Formula & Space group & Functional & Electronic density of states at the Fermi level N(E_F) [per eV per atom] \\
\hline
Cu2TiAl & #194 & r²SCAN & 0.39 \\